When Sm2SbN (#129) is calculated with r²SCAN, the theoretical density is 7.42 g/cm3, the formation energy with respect to competing phases is 35 meV atom⁻¹ and the DOS at the Fermi level is 0.10 per eV per atom.